According to rev-vdW-DF2, SiH3SiH2 adsorbed on Si-terminated tetragonal MoSi2(112) precovered with 12.1 O per nm² (1.24 nm² cell) (remark: the surface itself rearranges; the layer has a lower arrangement that the search missed; may include a further rebuilding of the surface) has a shortest bond from adsorbate Si to surface Si of 2.38 Å, a nearest-neighbour H_ads–Si_surf distance of 1.89 Å, a longest silicon-hydrogen bond length in the adsorbate of 1.54 Å and an intramolecular Si–Si bond length of the adsorbed species of 2.34 Å.
According to rev-vdW-DF2, SiH3 adsorbed on Si-terminated C54-TiSi2(111) precovered with 15.4 Si per nm² (1.36 nm² cell) (remark: the surface itself rearranges; the layer rearranges into a lower form than its reference; the layer is metastable) has a shortest bond from adsorbate Si to surface Si of 2.38 Å and an intra-adsorbate Si–H bond length of 1.50 Å.